aluminum nitride (P63mc), ordered alloy with Y substituting for 1 of 2 Al atoms, WZ, AlYN2 cell, P3m1, net charge 0, full Y (0001) planes, pure shear on the (10-10)[-12-10] slip system, other σij relaxed by r2SCAN → shortest Al–N bond length at peak stress among bonds present in the unstrained crystal 1.84 Å, largest separation of initially neighbouring aluminum and nitrogen atoms at the highest stress reached 2.25 Å, shortest Y–N bond length at peak stress among bonds present in the unstrained crystal 2.16 Å, largest separation of initially neighbouring yttrium and nitrogen atoms at the highest stress reached 2.34 Å